| formula | space group | system | method | remark | formation energy [eV] | experimental value |
|---|---|---|---|---|---|---|
| pyrite-type MgO₂ | - | neutral magnesium monovacancy (VMg), 24-atom supercell, Mg-rich conditions | revTPSS | doubtful: it includes the strain energy of another functional's geometry | 8.36 | - |
| InGaTe₂ | No. 123 | neutral gallium monovacancy (VGa), 32-atom simulation cell, with respect to the elemental phases | PBE | - | 0.51 | - |
| Pt | - | neutral platinum vacancy (VPt), 27-atom simulation cell, with respect to the elemental phases | PBE | - | 0.70 | Pt (fcc, Fm-3m): vacancy formation energy = 1.5 eV |
| GeBi3SbSe7 | P3m1 | neutral Sb interstitial, 36-atom cell, from the pure elements | PET-MAD-S 1.6 (machine-learned potential) | doubtful: it includes the strain energy of another functional's geometry | 2.74 | - |
| TiZrN₂ | No. 123 | neutral titanium monovacancy (VTi), 32-atom simulation cell, with respect to the elemental phases | r2SCAN | - | 2.53 | - |
| hexagonal TiB₂ | - | neutral boron monovacancy (VB), 24-atom supercell, Ti-rich conditions | TPSS | doubtful: it includes the strain energy of another functional's geometry | 2.03 | - |
| SnGe₆Si | No. 156 | neutral tin monovacancy (VSn), 32-atom simulation cell, with respect to the elemental phases | LDA | doubtful: it includes the strain energy of another functional's geometry | 1.89 | - |
| TaWMo₂N₄ | No. 10 | neutral molybdenum monovacancy (VMo) (site 1 of 2), 32-atom simulation cell, with respect to the elemental phases | r2SCAN | - | 0.22 | - |